First-principles data

DD-PBE0 on HSE06 geometries gives substitutional rhodium on the germanium site (Rh_Ge) in rutile GeO₂ (charge 0, spin 1/2, about D2h symmetry, nucleus: O with 2 Ge at 1.88 Å and 1 Rh at 1.93 Å, 1.93 Å from the atom with the most spin, mean of 2 alike) an a_iso(¹⁷O) of -7.17 MHz, a ¹⁷O dipolar hyperfine coupling T (A∥ = a_iso + 2T) of -15.5 MHz, a ¹⁷O quadrupolar coupling constant C_Q of 6.80 MHz and a site spin magnetisation (Voronoi-cell integration) of 0.086 electrons. PBEsol on HSE06 geometries gives Al on La's site next to Ge on La's site in hexagonal La2O3 [P-3m1] (charge 0, spin 1/2, about C1 symmetry, nucleus: O with 5 La at 2.43 to 2.80 Å, 3.11 Å from the atom with the most spin, mean of 2 alike) (remark: this charge is never the stable one) an a_iso(¹⁷O) of -9.92 MHz, a ¹⁷O dipolar hyperfine coupling T (A∥ = a_iso + 2T) of -5.29 MHz, a ¹⁷O quadrupolar coupling constant C_Q of 0.96 MHz and a site spin magnetisation (Voronoi-cell integration) of 0.042 electrons.